Q: What does r2SCAN+rVV10 give for Fe7Ga [I4/mmm]?
A: The DOS within ~0.4 eV of EF is 0.558 states/eV per atom, the electron spin polarization in an energy window around EF is -41.26 % and the largest on-site spin moment is 2.708 μ_B.

Q: What does r2SCAN+rVV10 give for WCoGe [P-62m]?
A: The DOS within ~0.2 eV of EF is 0.517 states/eV per atom, the electron spin polarization in an energy window around EF is -16.11 % and the largest on-site spin moment is 1.159 μ_B.

Q: What does MS-PBEl give for SrAu2Cu [R-3m] (remark: doubtful: it includes the strain energy of another functional's geometry)?
A: The ΔEf is -0.47 eV per atom.

Q: What does MS2 give for Sn3Ge7Si2 [Cm] (remark: doubtful: the average over energy may be far from the value at the Fermi level itself, and can even change the other way)?
A: The DOS within ~0.4 eV of EF is 0.035 states/eV per atom.

Q: What does HSE06 give for the (100) surface plane of YbCeSe3 [Cmcm] (6.0 Å film)?
A: The computed minimum direct band gap is 0.430 eV.

Q: What does r²SCAN give for the (10-10) surface plane of YPo [Fm-3m] (7.6 Å film)?
A: The DOS within ~0.2 eV of EF is 0.629 states/eV per atom.

Q: What does r²SCAN give for Rh4NiSi2 [R-3m]?
A: The DOS within ~0.4 eV of EF is 0.731 states/eV per atom.

Q: What does HSE12s give for SnSi3CGe3 [Amm2]?
A: The DOS within ~0.4 eV of EF is 0.215 states/eV per atom.